Simulation summary

With r2SCAN meta-GGA, we obtain for the (111) coherent twin boundary with a cation twin plane in titanium(IV) carbide (TiC) (Fm-3m) (remark: not checked against measurements) a planar fault energy of 998 mJ/m².
With rev-vdW-DF2, we obtain for adsorbed SiCH3 on Si-terminated NbSi2(10-12) a shortest bond from adsorbate Si to surface Si of 2.42 angstrom, a nearest-neighbour Si_ads–Nb_surf distance of 2.70 angstrom, a carbon–hydrogen bond length in the adsorbate of 1.10 angstrom and a carbon–silicon bond length in the adsorbate of 1.89 angstrom.